compound & system & method & remark & result \\
\hline
the reaction CHNH2* → CNH2* + H* on Ru(10-11) & - & harmonic transition-state theory on RPBE//rev-vdW-DF2 & - & log10 of the rate constant of the forward reaction in s⁻¹ at 200 °C 10.0; log10 of the rate constant of the forward reaction in s⁻¹ at 300 °C 10.6; log10 of the rate constant of the forward reaction in s⁻¹ at 400 °C 11.1; base-10 logarithm of the per-site reverse rate constant in s⁻¹ at 300 °C and unit coverages 4.1 \\
reaction Ir(MeCp)(cod)* → Ir(cyclo[CCH2CH2CHCHCH2CH2CH])(MeCp)* + H* on Ir(111) precovered with 1.2 (MeCp) per nm² & 1.61 nm² cell, cod: 1,5-cyclooctadiene & harmonic transition-state theory on RPBE//rev-vdW-DF2 & the barrier may be too high, as the path starts above the reactants' lowest state; may be too fast, as any rise to the separated fragments isn't counted; the reactant is unbound in this method, so this means little & log10 of the rate constant of the forward reaction in s⁻¹ at 200 °C -11.6; log10 of the rate constant of the forward reaction in s⁻¹ at 300 °C -7.6; log10 of the rate constant of the forward reaction in s⁻¹ at 400 °C -4.8 \\
reaction TiF4* + Si* → TiF3* + SiF* on Si-terminated C49-TiSi2(021) (axes a < c < b) & - & harmonic transition-state theory on RPBE//rev-vdW-DF2 & DFT didn't follow the whole path & log10 of the forward rate constant in site⁻¹ s⁻¹ at 200 °C and unit coverages 3.8; log10 of the forward rate constant in site⁻¹ s⁻¹ at 300 °C and unit coverages 5.2; log10 of the forward rate constant in site⁻¹ s⁻¹ at 400 °C and unit coverages 6.1 \\
the reaction HCOO* → CO2* + H* on Rh(111) & - & harmonic transition-state theory on r2SCAN+rVV10//rev-vdW-DF2 & the same calculation in rev-vdW-DF2 missed its lab check on barriers; the slab's lower magnetic state isn't used & log10 of the rate constant of the forward reaction in s⁻¹ at 200 °C 6.0; log10 of the rate constant of the forward reaction in s⁻¹ at 300 °C 7.2; log10 of the rate constant of the forward reaction in s⁻¹ at 400 °C 8.1; base-10 logarithm of the per-site reverse rate constant in s⁻¹ at 300 °C and unit coverages 6.0 \\
the reaction MoF5* + SiI3* → MoF4* + SiFI3* on Si-terminated tetragonal MoSi2(112) & - & harmonic transition-state theory on RPBE//rev-vdW-DF2 & only an estimate, as no saddle converged & log10 of the forward rate constant in site⁻¹ s⁻¹ at 200 °C and unit coverages -14.0; log10 of the forward rate constant in site⁻¹ s⁻¹ at 300 °C and unit coverages -9.1; log10 of the forward rate constant in site⁻¹ s⁻¹ at 400 °C and unit coverages -5.7 \\
dissociation of adsorbed Co(CO)3 into adsorbed Co(CO)2 and CO on the Si-terminated CoSi2(111) surface & - & harmonic transition-state theory on RPBE//rev-vdW-DF2 & no saddle, as the path falls straight to the products & log10 of the rate constant of the forward reaction in s⁻¹ at 200 °C 8.6; log10 of the rate constant of the forward reaction in s⁻¹ at 300 °C 9.2; log10 of the rate constant of the forward reaction in s⁻¹ at 400 °C 9.6; base-10 logarithm of the per-site reverse rate constant in s⁻¹ at 300 °C and unit coverages 1.0 \\
formation of cyclo[C(CCH)CCHCHCHCH]* and H* from cyclo[C(CCH)CHCHCHCHCH]* on the Mo(110) facet & - & harmonic transition-state theory on optB88-vdW//rev-vdW-DF2 & the same calculation in rev-vdW-DF2 missed its lab check on barriers & log10 of the rate constant of the forward reaction in s⁻¹ at 200 °C 3.1; log10 of the rate constant of the forward reaction in s⁻¹ at 300 °C 4.8; log10 of the rate constant of the forward reaction in s⁻¹ at 400 °C 6.1; base-10 logarithm of the per-site reverse rate constant in s⁻¹ at 300 °C and unit coverages 5.5; log10 of the reactive sticking probability at 300 °C 0.0 \\
the reaction Al(CH3)ClF* → AlClF* + CH3* on Al-terminated γ-TiAl(110) & - & harmonic transition-state theory on optB88-vdW//rev-vdW-DF2 & the same calculation in rev-vdW-DF2 missed its lab check on barriers & log10 of the rate constant of the forward reaction in s⁻¹ at 200 °C 6.2; log10 of the rate constant of the forward reaction in s⁻¹ at 300 °C 7.4; log10 of the rate constant of the forward reaction in s⁻¹ at 400 °C 8.2; base-10 logarithm of the per-site reverse rate constant in s⁻¹ at 300 °C and unit coverages 10.2; log10 of the reactive sticking probability at 300 °C 0.0 \\
elementary step Al(N(CH3)2)2(C5H5)* → Al(N(CH3)2)2* + C5H5* over Al3Sc(111) with mixed Al/Sc termination & - & harmonic transition-state theory on RPBE//rev-vdW-DF2 & - & log10 of the rate constant of the forward reaction in s⁻¹ at 200 °C 13.0; log10 of the rate constant of the forward reaction in s⁻¹ at 300 °C 13.1; log10 of the rate constant of the forward reaction in s⁻¹ at 400 °C 13.1; base-10 logarithm of the per-site reverse rate constant in s⁻¹ at 300 °C and unit coverages 0.4; log10 of the reactive sticking probability at 300 °C -6.6 \\
surface reaction NH2_ads → NH_ads + H_ads on TiN(100), N/Ti termination & - & harmonic transition-state theory on optB88-vdW//rev-vdW-DF2 & the same calculation in rev-vdW-DF2 missed its lab check on barriers & log10 of the rate constant of the forward reaction in s⁻¹ at 200 °C -3.9; log10 of the rate constant of the forward reaction in s⁻¹ at 300 °C -1.1; log10 of the rate constant of the forward reaction in s⁻¹ at 400 °C 0.9; base-10 logarithm of the per-site reverse rate constant in s⁻¹ at 300 °C and unit coverages 7.3 \\
surface reaction N2H4(ads) + Br(ads) → NH2NH(ads) + HBr(ads) on W(110) & - & harmonic transition-state theory on optB88-vdW//rev-vdW-DF2 & the same calculation in rev-vdW-DF2 missed its lab check on barriers; a lower path, on which other bonds change too, may exist & log10 of the forward rate constant in site⁻¹ s⁻¹ at 200 °C and unit coverages -7.5; log10 of the forward rate constant in site⁻¹ s⁻¹ at 300 °C and unit coverages -3.7; log10 of the forward rate constant in site⁻¹ s⁻¹ at 400 °C and unit coverages -1.1; base-10 logarithm of the per-site reverse rate constant in s⁻¹ at 300 °C and unit coverages 4.4 \\
decomposition of surface-bound CH3C(O)CHC(CH2)O to surface-bound CH2C(O)CHC(CH2)O and hydrogen adatom on Ni(111) & - & harmonic transition-state theory on r2SCAN+rVV10//rev-vdW-DF2 & the same calculation in rev-vdW-DF2 missed its lab check on barriers & log10 of the rate constant of the forward reaction in s⁻¹ at 200 °C 5.8; log10 of the rate constant of the forward reaction in s⁻¹ at 300 °C 7.0; log10 of the rate constant of the forward reaction in s⁻¹ at 400 °C 7.9; base-10 logarithm of the per-site reverse rate constant in s⁻¹ at 300 °C and unit coverages 6.7 \\
SiHBr2* → SiBr2* + H* on Si-terminated TiSi(210) (b < c < a) & - & harmonic transition-state theory on rev-vdW-DF2 & this method missed its lab check on barriers & log10 of the rate constant of the forward reaction in s⁻¹ at 200 °C 7.3; log10 of the rate constant of the forward reaction in s⁻¹ at 300 °C 8.3; log10 of the rate constant of the forward reaction in s⁻¹ at 400 °C 9.1; base-10 logarithm of the per-site reverse rate constant in s⁻¹ at 300 °C and unit coverages 8.6 \\
decomposition of surface-bound C2H2 to surface-bound CHC and hydrogen adatom on Co(0001) & - & harmonic transition-state theory on rev-vdW-DF2 & this method missed its lab check on barriers & log10 of the rate constant of the forward reaction in s⁻¹ at 200 °C 4.7; log10 of the rate constant of the forward reaction in s⁻¹ at 300 °C 6.3; log10 of the rate constant of the forward reaction in s⁻¹ at 400 °C 7.4; base-10 logarithm of the per-site reverse rate constant in s⁻¹ at 300 °C and unit coverages 7.6; log10 of the reactive sticking probability at 300 °C 0.0 \\